TiN(111), with a full layer of NH in the places of the next N, Xe atom (no bond to the surface) of reacted XeF2 (split into Xe (with no bond to the surface) and 2 × F (on Ti)), coverage 1.08 per nm² by r2SCAN ΔSCF on r2SCAN+rVV10 geometries (remark: its lab check passed, but had no case like this; an idealized termination; other products may be lower; the hole is probably overscreened in this small cell) => BE(Xe 3d5/2) relative to the Fermi edge with single-line experimental calibration 671.83 eV
Ga at the Σ13 (510)[001] symmetric tilt grain boundary in bcc Mo, most stable interstitial site, one solute atom per 0.76 nm² by r²SCAN (remark: this method missed its lab check) => segregation energy from substitutional solution in bulk molybdenum (negative when the solute is bound) -0.21 eV
In on Al's site near the interface of Al2O3 on As-terminated In0.5Ga0.5As(001), located 0.4 Å into the amorphous Al2O3 film from interface 1, the upper As-terminated (001) In0.5Ga0.5As surface, bonded to 4 O atoms by HSE06 (remark: one site in one model; this method missed its lab check) => isotropic In-115 hyperfine coupling constant of the atom with the largest spin density, charge state -1 7490.1 MHz
Zn_5 cluster on the clean TiC(100) surface, lowest-energy 2D structure, lying flat by r2SCAN+rVV10 => shortest Zn-Zn distance in the cluster 2.38 angstrom, min. distance to a surface carbon atom 2.00 angstrom, total Bader charge of the cluster 1.11 e, sum of the Hirshfeld spin moments of the cluster atoms 0.0 Bohr magnetons, cluster–substrate binding energy excluding the relaxation of the detached cluster (positive = bound) 5.89 eV
Al(CH3)Cl2 adsorbed on Al/Cu-terminated θ-CuAl2(101) by RPBE//rev-vdW-DF2 (remark: the same calculation in rev-vdW-DF2 missed its lab check on binding energies) => harmonic ΔG_ads at 200 °C, 10 Pa 0.72 eV, harmonic ΔG_ads at 300 °C, 10 Pa 0.98 eV, harmonic ΔG_ads at 400 °C, 10 Pa 1.23 eV
amorphous SiO2 with 4.1×10¹⁴ F atoms/cm², etch step (*O)SiF3 + F(g) → *O• + SiF4(g) (F• breaking the last Si-O back bond, from the Si side; once the site has reacted with 1 HF), initial Si site coordination: 3 F at 1.56/1.56/1.57 Å + 1 O at 1.60 Å, A_cell = 1.45 nm² by HSE06-D3(BJ)//r2SCAN+rVV10 with a CCSD(T) cluster correction (remark: this method missed its lab check on barriers; one patch of a glass that a learned potential made; one site of one small amorphous model; semilocal DFT tends to lower or remove radicals' barriers; the surface is metastable, as it has a lower form) => E_a from the adsorbed state 0.08 eV, transition state energy with respect to the separated reactants 0.25 eV, E_TS − E_products(ads) 0.99 eV, overall barrier height with desorption, max(E_j − E_i) for state j after state i 0.25 eV
cuprite Cu2O, nitrogen-vacancy pair (N_{O}–v_{O}), defect charge -1, Cs symmetry, near-C3v geometry by HSE06 at r2SCAN's lattice (remark: the structure may be metastable in r2SCAN) => ⟨d(N–Cu)⟩ over 4 Cu neighbors of the defect N 1.808 angstrom
gaseous pentacarbonyliron (Fe(CO)5), O atom (bonded to C; the higher in binding energy of 2 such; one of 2 alike), single molecule in vacuum by all-electron r2SCAN ΔSCF on r2SCAN+rVV10 geometries => ΔE_B(O 1s) relative to O bound to 2 H in H2O(g) 0.43 eV
N diffusion along the coincidence interface of Ru(0001) with N-terminated WC-type TaN(0001), lattices matched 16:13 by surface cells, in-plane rotation 13.9°, TaN lattice strained to fit by 2.2% and 2.2% by PBEsol (remark: the same calculation in r2SCAN missed its lab check; an idealized interface; some host atoms leave their sites in the lowest form) => barrier to interstitial diffusion of N along [2-1-10] 1.32 eV, barrier to interstitial diffusion of N along [01-10] 1.32 eV
monoclinic ZrO2 (space group P21/c), Ge on Zr's site next to Y on Zr's site, charge 0, spin 1/2, about C1 symmetry, nucleus: O with 3 Zr at 2.06 to 2.15 Å, 2.76 Å from the atom with the most spin by PBEsol on HSE06 geometries (remark: a lower, rearranged state exists) => ¹⁷O A_iso -2.21 MHz, ¹⁷O dipolar hyperfine coupling T (A∥ = a_iso + 2T) -4.18 MHz, ¹⁷O NQCC -0.39 MHz, local spin population from Voronoi analysis 0.025 electrons
amorphous indium zinc oxide with an atomic In:Zn ratio of 1:1, O atom (bonded to 3 In and 1 Zn; 3.87 Å from the defect) at an O vacancy (charge 0; the missing O was bonded to 1 In and 3 Zn; nearest metals In at 1.9 Å, Zn at 2.0 Å, Zn at 2.3 Å, Zn at 2.4 Å and In at 2.9 Å) by r²SCAN (remark: not checked against measurements; a learned potential made the glass; it may ionize in a larger cell; with the core hole its sign may differ) => ΔE_B(O 1s, initial state) with respect to the pristine-film O average -0.01 eV, initial-state oxygen 1s core-electron binding energy minus that of the same atom without the defect -0.05 eV
Ti at the Σ3 (112)[1-10] symmetric tilt grain boundary in fcc Rh, substituting for Rh 4.3 Å from the boundary plane, one solute atom per 0.71 nm² by r²SCAN (remark: this method missed its lab check) => segregation energy from substitutional solution in bulk rhodium (negative when the solute is bound) -0.10 eV
amorphous multicomponent oxide with In, Ga and Zn cations in a mole ratio of 5:1:3, In atom (bonded to 6 O; 3.55 Å from the defect) at an O vacancy holding one H (charge -1; as H on metal; the missing O was bonded to 2 In, 1 Ga and 1 Zn; nearest metals Ga at 1.8 Å, In at 2.1 Å, In at 2.2 Å, Zn at 2.2 Å and In at 3.5 Å) by r²SCAN (remark: not checked against measurements; a learned potential made the glass; it may ionize in a larger cell; metals trap two of the electrons, and in HSE06 such forms are almost never as stable as charge +1; without the cell's charged background, about 0.2 eV higher per unit of positive charge; with the core hole its sign may differ) => ΔE_B(In 1s, initial state) with respect to the pristine-film In average -0.07 eV, initial-state indium 1s core-electron binding energy minus that of the same atom without the defect 0.07 eV
single cobalt adatom at an A-type step, with its square microfacet, on Pd(111) by transition-state theory on r2SCAN+rVV10 with PBEsol's prefactor (remark: this method missed its lab check on barriers; the adatom is metastable, as it's lower once it enters or rearranges the surface; the slab's magnetism may be an artefact) => ledge-diffusion hop rate per path along the step bottom at 25 °C 16000 s⁻¹, ledge-diffusion hop rate per path along the step bottom at 100 °C 820000 s⁻¹, ledge-diffusion hop rate per path along the step bottom at 250 °C 7.4e+07 s⁻¹, ledge-diffusion hop rate per path along the step bottom at 400 °C 8.9e+08 s⁻¹
clean Co(0001) surface, Cl atom (bonded to Al, and to 2 Co of the surface) of intact adsorbed AlMe2Cl, surface coverage 1.19 nm⁻² by r2SCAN+rVV10 (remark: partly dissociated, with a bond stretched by over 18%; at best metastable, as a reacted form is lower) => d(Cl–Al) 2.38 angstrom, minimum adsorbate–substrate bond length d(Cl–Co) 2.46 angstrom, d_max(Cl–Co) to the surface 2.63 angstrom, height above the topmost non-hydrogen atom of the adsorbate-free surface 2.3 angstrom
HfO2 (space group Pca21), Al on Hf's site next to Ta on Hf's site, charge -1, spin 1/2, about C1 symmetry, nucleus: Hf with 7 O at 2.03 to 2.29 Å, 3.46 Å from the atom with the most spin by r2SCAN on HSE06 geometries (remark: the electron may be partly the host's own) => local spin population from Voronoi analysis 0.003 electrons
amorphous multicomponent oxide with In, Ga and Zn cations in a mole ratio of 2:1:3, O atom (bonded to 1 In, 2 Ga and 1 Zn; 3.32 Å from the defect) at two interstitial H from a split H2 (charge 0; as one H on metal and a hydroxyl; the metals nearest to either H are Zn at 1.7 Å, Zn at 1.8 Å, Zn at 2.2 Å, In at 2.6 Å and In at 2.8 Å) by r²SCAN (remark: not checked against measurements; a learned potential made the glass; with the core hole its sign may differ) => ΔE_B(O 1s, initial state) with respect to the pristine-film O average 0.47 eV, initial-state oxygen 1s core-electron binding energy minus that of the same atom without the defect 0.02 eV
[Ba(C2HO4)(H2O)7]+ in water, tricapped trigonal prismatic, singlet, ligand bound by 2 carboxyl O, protonated at carboxyl O; ligand, in any protonation state: oxalate by B3LYP-D4/C-PCM with 12 explicit outer waters => average Ba–O(carboxyl) bond length 2.860 angstrom, average Ba–OH₂ bond length 2.880 angstrom, number of solute–outer water hydrogen bonds with the solute as donor 13, number of H-bonds accepted by the solute from the outer waters 6
fluorine on the nitrogen site near the Al2O3/GaN(0001) interface, d = 0.4 Å into GaN, interface 1: Ga-polar GaN(0001)/Al2O3 by HISS (remark: one site in one model; shallow levels aren't counted; includes a wider rearrangement of the stack) => equilibrium trap charge state with the Fermi level at E_v of GaN 2 e, q (E_F at GaN CBM) -2 e
Zn-doped m-Hf0.5Zr0.5O2 (P21/c), 3.12 cat% Zn, with 1.56% compensating O vacancies, epitaxially strained to the (111) plane of the polar phase at -2% biaxial strain, in its own lowest-energy orientation, single Zr16Hf15ZnO63 SQS by HSE06 on r2SCAN+rVV10 geometries (remark: not checked against measurements; the monoclinic phase is strongly distorted) => energy difference from the polar Pca2_1 film, E − E_film(Pca2_1) -18.0 meV per formula unit
(0001)-cut slab of B4 (wurtzite, P63mc) GaN with 6 cationic layers and vacuum on both sides, 2×2 surface unit cell (35 Å²) with 1 each of OH⁻ and H⁺ adsorbed on the positive and negative sides, respectively by r2SCAN on r2SCAN+rVV10 geometries (remark: not checked against measurements; unsure, as the film's gap is nearly or fully closed in r2SCAN+rVV10; without spin, though a triplet is lower in r2SCAN+rVV10; includes the effect of the field from its faces' net charge; it may have no barrier to the lower form; only metastable) => slab energy in excess of the bulk crystal and free H2O at 0 K, divided by the total area of both surfaces 2.160 J/m^2, energy relative to bulk wurtzite (P63mc) and isolated H2O at 0 K 394.7 meV per cation, energy of reaction of the pristine film with H2O, per charge pair formed on its faces (negative if exothermic) -4.984 eV
zinc oxide (ZnO), ruthenium at the zinc position (Ru_{Zn}), total magnetization (μB): 0 for q = +2, 1 for q = +1, metastable minimum for q = +1 by DD-r2SCAN (remark: a lower electronic state was found; such values missed their lab check) => vertical luminescence energy for conduction-band electron capture, initial defect charge +2 0.07 eV, optical ionization energy (vertical) for electron detrapping from charge +1 2.55 eV, vertical optical emission energy, defect to valence band, charge +1 before capture 0.80 eV, E_abs for hole photoemission to the valence band from q = +2 (vertical) 3.28 eV
a single Sn adatom on monolayer 1T-SnS2, unreacted with the surface by PBEsol (remark: the same calculation in r2SCAN+rVV10 missed its lab check; the program warned about an electronic state) => E_bind vs. free atom (> 0 if bound) 2.93 eV
In substituting for As near the interface between HfO2 and In-terminated InAs(001), 1.1 Å into the InAs from interface 2, the lower cation-terminated (001) face of InAs against HfO2, at a site bonded to 4 In by r²SCAN (remark: one site in one model; one charge is only metastable; includes a wider rearrangement of the stack; its depth differs with its charge; the same calculation in HSE06 missed its lab check) => +1/0 trap level above the InAs valence band edge -0.05 eV